Simulation summary

AsSSn2 (R-3m, rhombohedral); optB86b-vdW; density of states within about 0.2 eV of the Fermi energy: 0.520 states/eV per atom
monoclinic zirconia, under 5 GPa pressure; PBEsol; frequency of the lowest Γ-point optical mode (negative values denote imaginary frequencies): 152.7 cm⁻¹; lattice thermal conductivity at 300 K, averaged over x, y and z: 13.49 W m-1 K-1; average κL at 300 K (isotopically pure): 13.65 W m-1 K-1 [lab value: ZrO2 (monoclinic, P21/c): thermal conductivity = 7.1 W/(m K) (ceramic, 298 K, undoped)]
vulcanite CuTe (Pmmn), +1.5% biaxial strain in the (001) plane; HSE06+D3(BJ) (remark: doubtful); density of states within about 0.2 eV of the Fermi energy: 0.314 states/eV per atom; ⟨vF⟩: 7.873 10⁵ m/s
ordered Al0.25Ga0.75Sb (P-43m, cubic); r2SCAN+rVV10; atomic volume: 28.6 Å³/atom